At the DFT (r2SCAN) level, Al on La's site next to interstitial O in hexagonal La2O3 [P-3m1] (charge -2) (remark: such values missed their lab check) shows an initial-state O 1s binding-energy shift from the perfect crystal (one atom 0.8 Å from the defect's centre) of -0.12 eV, an initial-state O 1s binding-energy shift from the perfect crystal (one atom 2.2 Å from the defect's centre) of -1.05 eV, an initial-state O 1s binding-energy shift from the perfect crystal (one atom 2.6 Å from the defect's centre) of 0.02 eV, an initial-state O 1s binding-energy shift from the perfect crystal (mean over 2 atoms 2.8 Å from the defect's centre) of -0.21 eV, an initial-state O 1s binding-energy shift from the perfect crystal (mean over 2 atoms 3.5 Å from the defect's centre) of -0.02 eV and an initial-state O 1s binding-energy shift from the perfect crystal (mean over 2 atoms 3.7 Å from the defect's centre) of -0.52 eV. At the DFT (r2SCAN) level, W_Hf-La_Hf in m-HfO₂ (net charge +1 e) (remark: such values missed their lab check) shows an initial-state O 1s binding-energy shift from the perfect crystal (one atom 3.1 Å from the defect's centre) of 0.39 eV, an initial-state O 1s binding-energy shift from the perfect crystal (one atom 3.2 Å from the defect's centre) of 0.03 eV, an initial-state O 1s binding-energy shift from the perfect crystal (one atom 3.3 Å from the defect's centre) of 0.86 eV, an initial-state O 1s binding-energy shift from the perfect crystal (one atom 3.6 Å from the defect's centre) of -0.04 eV, an initial-state O 1s binding-energy shift from the perfect crystal (one atom 3.7 Å from the defect's centre) of 0.81 eV and an initial-state O 1s binding-energy shift from the perfect crystal (one atom 4.0 Å from the defect's centre) of -0.11 eV. At the DFT (r2SCAN) level, Hf_Al-Ca_Al in sapphire (Al₂O₃) (net charge -2 e) (remark: such values missed their lab check) shows an initial-state O 1s binding-energy shift from the perfect crystal (one atom 1.3 Å from the defect's centre) of -1.89 eV, an initial-state O 1s binding-energy shift from the perfect crystal (one atom 1.6 Å from the defect's centre) of -1.53 eV, an initial-state O 1s binding-energy shift from the perfect crystal (one atom 2.2 Å from the defect's centre) of -0.96 eV, an initial-state O 1s binding-energy shift from the perfect crystal (one atom 2.6 Å from the defect's centre) of -1.92 eV, an initial-state O 1s binding-energy shift from the perfect crystal (one atom 2.7 Å from the defect's centre) of -1.25 eV and an initial-state O 1s binding-energy shift from the perfect crystal (one atom 2.9 Å from the defect's centre) of -1.74 eV. According to DFT (r2SCAN), V_O-Al_Si in zircon-type HfSiO₄ (net charge +1 e) (remark: such values missed their lab check) has an initial-state O 1s binding-energy shift from the perfect crystal (one atom 1.7 Å from the defect's centre) of 0.04 eV, an initial-state O 1s binding-energy shift from the perfect crystal (mean over 2 atoms 1.9 Å from the defect's centre) of -0.71 eV, an initial-state O 1s binding-energy shift from the perfect crystal (mean over 2 atoms 3.0 Å from the defect's centre) of 0.30 eV, an initial-state O 1s binding-energy shift from the perfect crystal (one atom 3.2 Å from the defect's centre) of 0.61 eV, an initial-state O 1s binding-energy shift from the perfect crystal (mean over 2 atoms 3.3 Å from the defect's centre) of 0.49 eV and an initial-state O 1s binding-energy shift from the perfect crystal (one atom 3.4 Å from the defect's centre) of 0.59 eV. According to DFT (r2SCAN), Sr_La-N_O in rhombohedral LaAlO₃ (net charge +2 e) (remark: such values missed their lab check) has an initial-state O 1s binding-energy shift from the perfect crystal (one atom 4.0 Å from the defect's centre) of 0.11 eV and an initial-state O 1s binding-energy shift from the perfect crystal (one atom 4.4 Å from the defect's centre) of 0.44 eV.